nickel disilicide (space group Fm$\bar{3}$m, No. 225), random distribution of C on the Si sublattice, 12.1 defects per 100 lattice sites, i.e. 18% of the Si sublattice, static lattice, directionally averaged | PBEsol + Kubo-Greenwood (remark: not checked against measurements; the lattice partly rebuilt itself on relaxing; a cell changed shape, which a film might not allow; not fully relaxed) | residual resistivity 183 μΩ cm | residual resistivity per defect concentration 15 μΩ cm per % of sites
Al3Ni (space group Pnma), randomly placed Ni atoms on Al sites, 6.2 per 100 lattice sites, or 8% of the Al sites, atoms at rest, averaged over directions | r2SCAN + Kubo-Greenwood on PBEsol geometries (remark: not checked against measurements; the lattice partly rebuilt itself on relaxing; a cell changed shape, which a film might not allow) | residual resistivity 64.6 μΩ cm | residual resistivity per defect concentration 10 μΩ cm per % of sites
structurally amorphous Al$_8$Mo$_3$, melt-and-quench structure, atoms held fixed | PBEsol + Kubo-Greenwood (remark: the same calculation in r2SCAN missed its lab check on glasses; a learned potential made the glass) | residual resistivity 274 μΩ cm
cobalt disilicide (space group Fm$\bar{3}$m, No. 225), random distribution of C on the Si sublattice, 5.8 defects per 100 lattice sites, i.e. 9% of the Si sublattice, static lattice, directionally averaged | r2SCAN + Kubo-Greenwood on PBEsol geometries (remark: not checked against measurements; many defects may have changed form on relaxing; not fully relaxed) | residual resistivity 194 μΩ cm | residual resistivity per defect concentration 33 μΩ cm per % of sites
platinum silicide (space group Pnma, No. 62), random distribution of Pt on the Si sublattice, 12.0 defects per 100 lattice sites, i.e. 24% of the Si sublattice, static lattice, directionally averaged | r2SCAN + Kubo-Greenwood on PBEsol geometries (remark: not checked against measurements; the perfect host distorts too; part may come from the host's own distortion; the lattice partly rebuilt itself on relaxing; a cell changed shape, which a film might not allow) | residual resistivity 165 μΩ cm | residual resistivity per defect concentration 14 μΩ cm per % of sites
NiSi (space group Pnma), antisite disorder, long-range order parameter 0.75, where 1 is ordered and 0 random, atoms at rest, averaged over directions | PBEsol + Kubo-Greenwood (remark: not checked against measurements; the lattice partly rebuilt itself on relaxing; a cell changed shape, which a film might not allow; not fully relaxed) | residual resistivity 104 μΩ cm
IrAl (space group Pm$\bar{3}$m, No. 221), antisite mixing between the sublattices, direction-averaged, atomic motion neglected, long-range order 0.91, ordered limit 1, random limit 0 | LDA + Kubo-Greenwood on PBEsol geometries (remark: not checked against measurements; over 15% unsure, as the sampled cells differ; spin-orbit coupling, which is left out, would probably raise it; a cell changed shape, which a film might not allow) | residual resistivity 170 μΩ cm
tungsten (space group Im$\bar{3}$m, No. 229), random distribution of interstitial hydrogen, 12.0 defects per 100 lattice sites, static lattice, directionally averaged | LDA + Kubo-Greenwood on PBEsol geometries (remark: not checked against measurements) | residual resistivity 8.6 μΩ cm | residual resistivity per defect concentration 0.72 μΩ cm per % of sites
copper dialuminide (space group I4/mcm, No. 140), random distribution of interstitial carbon, 2.9 defects per 100 lattice sites, static lattice, directionally averaged | PBEsol + Kubo-Greenwood (remark: not checked against measurements) | residual resistivity 25.3 μΩ cm | residual resistivity per defect concentration 8.9 μΩ cm per % of sites
TiN (space group Fm-3m), randomly placed Ti vacancies, 2.9 per 100 lattice sites, or 6% of the Ti sites, atoms at rest, averaged over directions | PBEsol + Kubo-Greenwood (remark: not checked against measurements) | residual resistivity 23.7 μΩ cm | residual resistivity per defect concentration 8.2 μΩ cm per % of sites
tantalum disilicide (space group P6$_2$22, No. 180), random distribution of interstitial oxygen, 12.2 defects per 100 lattice sites, static lattice, directionally averaged | r2SCAN + Kubo-Greenwood on PBEsol geometries (remark: not checked against measurements; the interstitials may not be on their most stable site; another site could change it twofold or more) | residual resistivity 270 μΩ cm | residual resistivity per defect concentration 22 μΩ cm per % of sites
Al$_2$Sc (space group Fd$\bar{3}$m, No. 227), random distribution of Sc on the Al sublattice, 5.9 defects per 100 lattice sites, i.e. 9% of the Al sublattice, static lattice, directionally averaged | PBEsol + Kubo-Greenwood (remark: not checked against measurements) | residual resistivity 125 μΩ cm | residual resistivity per defect concentration 21 μΩ cm per % of sites
titanium monocarbide (space group Fm$\bar{3}$m, No. 225), random distribution of H on the C sublattice, 2.9 defects per 100 lattice sites, i.e. 6% of the C sublattice, static lattice, directionally averaged | LDA + Kubo-Greenwood on PBEsol geometries (remark: not checked against measurements) | residual resistivity 165 μΩ cm | residual resistivity per defect concentration 57 μΩ cm per % of sites
NiAl (space group Pm-3m), randomly placed interstitial C atoms, 2.8 per 100 lattice sites, begun on the site that a DFT search chose, atoms at rest, averaged over directions | r2SCAN + Kubo-Greenwood on PBEsol geometries (remark: not checked against measurements; the interstitials may not be on their most stable site; another site could change it twofold or more; many interstitials left their starting site) | residual resistivity 28.6 μΩ cm | residual resistivity per defect concentration 10 μΩ cm per % of sites
tantalum mononitride (space group Fm$\bar{3}$m, No. 225), N lattice sites left vacant at random, 5.8 defects per 100 lattice sites, i.e. 12% of the N sublattice, static lattice, directionally averaged | LDA + Kubo-Greenwood on PBEsol geometries (remark: not checked against measurements; may be somewhat high, as the method gives the perfect crystal a resistivity too; the perfect host distorts too; part may come from the host's own distortion) | residual resistivity 89.4 μΩ cm | residual resistivity per defect concentration 15 μΩ cm per % of sites
Al3Zr (space group I4/mmm), randomly placed Al atoms on Zr sites, D023 structure, 2.9 per 100 lattice sites, or 12% of the Zr sites, atoms at rest, averaged over directions | r2SCAN + Kubo-Greenwood on PBEsol geometries (remark: not checked against measurements) | residual resistivity 93.4 μΩ cm | residual resistivity per defect concentration 32 μΩ cm per % of sites
scandium trialuminide (space group Pm$\bar{3}$m, No. 221), antisite mixing between the sublattices, direction-averaged, atomic motion neglected, long-range order 0.74, ordered limit 1, random limit 0 | LDA + Kubo-Greenwood on PBEsol geometries (remark: not checked against measurements) | residual resistivity 91.1 μΩ cm
hafnium mononitride (space group Fm$\bar{3}$m, No. 225), random distribution of Ti on the Hf sublattice, 2.9 defects per 100 lattice sites, i.e. 6% of the Hf sublattice, static lattice, directionally averaged | PBEsol + Kubo-Greenwood (remark: not checked against measurements; the extrapolation to zero broadening is over 20% unsure) | residual resistivity 2.9 μΩ cm | residual resistivity per defect concentration 1.0 μΩ cm per % of sites
ruthenium monosilicide (space group Pm$\bar{3}$m, No. 221), Ru lattice sites left vacant at random, 6.1 defects per 100 lattice sites, i.e. 12% of the Ru sublattice, static lattice, directionally averaged | r2SCAN + Kubo-Greenwood on PBEsol geometries (remark: not checked against measurements; over 15% unsure, as the sampled cells differ) | residual resistivity 41.5 μΩ cm | residual resistivity per defect concentration 6.8 μΩ cm per % of sites
ditantalum nitride (space group P$\bar{3}$m1, No. 164), random distribution of Al on the Ta sublattice, 6.1 defects per 100 lattice sites, i.e. 9% of the Ta sublattice, static lattice, directionally averaged | PBEsol + Kubo-Greenwood (remark: not checked against measurements) | residual resistivity 49.6 μΩ cm | residual resistivity per defect concentration 8.2 μΩ cm per % of sites
diplatinum silicide (space group I4/mmm, No. 139), Si lattice sites left vacant at random, 6.1 defects per 100 lattice sites, i.e. 18% of the Si sublattice, static lattice, directionally averaged | PBEsol + Kubo-Greenwood (remark: not checked against measurements; spin-orbit coupling, which is left out, would probably raise it; even the perfect host changes shape in PBEsol, so it may not keep this structure) | residual resistivity 18.5 μΩ cm | residual resistivity per defect concentration 3.1 μΩ cm per % of sites
ruthenium metal (space group P6$_3$/mmc, No. 194), random distribution of interstitial nitrogen, 12.0 defects per 100 lattice sites, static lattice, directionally averaged | PBEsol + Kubo-Greenwood (remark: not checked against measurements) | residual resistivity 52.6 μΩ cm | residual resistivity per defect concentration 4.4 μΩ cm per % of sites
CaSi2 (space group R-3m), randomly placed Ca vacancies, 6.1 per 100 lattice sites, or 18% of the Ca sites, atoms at rest, averaged over directions | PBEsol + Kubo-Greenwood (remark: not checked against measurements; over 15% unsure, as the sampled cells differ) | residual resistivity 255 μΩ cm | residual resistivity per defect concentration 42 μΩ cm per % of sites
iridium monosilicide (space group Pnma, No. 62), random distribution of Ir on the Si sublattice, 6.0 defects per 100 lattice sites, i.e. 12% of the Si sublattice, static lattice, directionally averaged | LDA + Kubo-Greenwood on PBEsol geometries (remark: not checked against measurements; part may come from the host's own distortion; a cell changed shape, which a film might not allow) | residual resistivity 214 μΩ cm | residual resistivity per defect concentration 36 μΩ cm per % of sites
tungsten disilicide (space group I4/mmm, No. 139), W lattice sites left vacant at random, 12.2 defects per 100 lattice sites, i.e. 37% of the W sublattice, static lattice, directionally averaged | PBEsol + Kubo-Greenwood (remark: not checked against measurements; over 15% unsure, as the sampled cells differ; the true value may be far higher, owing to localization; the host has few or slow carriers, so it may be off severalfold; many defects may have changed form on relaxing; a cell changed shape, which a film might not allow) | residual resistivity 425 μΩ cm | residual resistivity per defect concentration 35 μΩ cm per % of sites
titanium disilicide (space group Fddd, No. 70), random distribution of Ge on the Si sublattice, 6.2 defects per 100 lattice sites, i.e. 9% of the Si sublattice, static lattice, directionally averaged | r2SCAN + Kubo-Greenwood on PBEsol geometries (remark: not checked against measurements; the extrapolation to zero broadening is over 20% unsure; unreliable and perhaps mostly an artifact, as the method gives even the perfect crystal a sizable resistivity) | residual resistivity 3.1 μΩ cm | residual resistivity per defect concentration 0.50 μΩ cm per % of sites
ScAl (space group Pm$\bar{3}$m, No. 221), Sc lattice sites left vacant at random, 6.1 defects per 100 lattice sites, i.e. 12% of the Sc sublattice, static lattice, directionally averaged | LDA + Kubo-Greenwood on PBEsol geometries (remark: not checked against measurements) | residual resistivity 104 μΩ cm | residual resistivity per defect concentration 17 μΩ cm per % of sites
molybdenum (space group Im$\bar{3}$m, No. 229), random distribution of Si on the Mo sublattice, 12.0 defects per 100 lattice sites, static lattice, directionally averaged | PBEsol + Kubo-Greenwood (remark: not checked against measurements) | residual resistivity 87.6 μΩ cm | residual resistivity per defect concentration 7.3 μΩ cm per % of sites
palladium silicide (space group P$\bar{6}$2m, No. 189), Si lattice sites left vacant at random, 3.2 defects per 100 lattice sites, i.e. 10% of the Si sublattice, static lattice, directionally averaged | LDA + Kubo-Greenwood on PBEsol geometries (remark: not checked against measurements; part may come from the host's own distortion; many defects may have changed form on relaxing) | residual resistivity 64.3 μΩ cm | residual resistivity per defect concentration 20 μΩ cm per % of sites
Al$_2$Ti (space group Cmmm, No. 65), antisite mixing between the sublattices, direction-averaged, atomic motion neglected, long-range order 0.74, ordered limit 1, random limit 0 | PBEsol + Kubo-Greenwood (remark: not checked against measurements; run without spin, though such a defect may be magnetic) | residual resistivity 144 μΩ cm
RhAl (space group Pm-3m), randomly placed interstitial H atoms, 2.8 per 100 lattice sites, atoms at rest, averaged over directions | LDA + Kubo-Greenwood on PBEsol geometries (remark: not checked against measurements) | residual resistivity 14.6 μΩ cm | residual resistivity per defect concentration 5.2 μΩ cm per % of sites
Al$_5$W (space group P6$_3$22, No. 182), W lattice sites left vacant at random, 6.2 defects per 100 lattice sites, i.e. 38% of the W sublattice, static lattice, directionally averaged | r2SCAN + Kubo-Greenwood on PBEsol geometries (remark: not checked against measurements) | residual resistivity 130 μΩ cm | residual resistivity per defect concentration 21 μΩ cm per % of sites